Task: estimate the r2SCAN+rVV10 result for tetrakis(dimethylamido)hafnium adsorbed on a full inhibitor layer of (dimethylamino)trimethylsilane (bound by SiMe3(NMe2) + H* → SiC3H9* + C2H7N; 0.7 per nm²) on methylated amorphous SiO$_{2}$ with 2.8 Si-CH$_{3}$/nm² and 1.4 OH/nm² (model of SiOCH) (A = 1.45 nm² per cell) (remark: one patch of a glass that a learned potential made; the slab may have a lower form).
Answer: shortest H(molecule)–H(surface) distance 2.27 Å, height of the precursor Hf atom above the topmost heavy atom of the undisturbed layer 0.1 Å and adsorbate net charge from Bader analysis 0.02 e

Task: estimate the r2SCAN+rVV10 result for (2,4-dimethylpentadienyl)(ethylcyclopentadienyl)ruthenium adsorbed on a full inhibitor layer of butanal (bound by butanal → C4H8O*; 0.9 per nm²) on amorphous Si3N4 with 4.3 NH2 and 4.3 NH per nm² (1.16 nm² cell) (remark: crowded by its periodic images; one patch of a glass that a learned potential made; the slab has a lower form).
Answer: shortest H(molecule)–H(surface) distance 1.96 Å, height of the precursor Ru atom above the topmost heavy atom of the undisturbed layer -1.6 Å and adsorbate net charge from Bader analysis 0.02 e

Task: estimate the r2SCAN+rVV10 result for H2 adsorbed on a full inhibitor layer of bis(dimethylamino)dimethylsilane (bound by SiMe2(NMe2)2 + H* → SiC4H12N* + C2H7N; 1.7 per nm²) on amorphous HfO$_{2}$ with 6.7 OH per 100 Å² of surface (A = 1.19 nm² per cell) (remark: one patch of a glass that a learned potential made).
Answer: shortest H(molecule)–H(surface) distance 2.38 Å and adsorbate net charge from Bader analysis 0.00 e

Q: What does r2SCAN+rVV10 give for tetrakis(dimethylamido)hafnium adsorbed on a full inhibitor layer of trimethoxy(propyl)silane (bound by Si(nPr)(OMe)3 + H* → SiC5H13O2* + CH4O; 1.6 per nm²) on amorphous Ta2O5 with 4.7 OH per nm² (1.27 nm² cell) (remark: one patch of a glass that a learned potential made; the slab has a lower form)?
A: The shortest H(molecule)–H(surface) distance is 1.90 Å, the height of the precursor Hf atom above the topmost heavy atom of the undisturbed layer is -0.4 Å and the adsorbate net charge from Bader analysis is 0.04 e.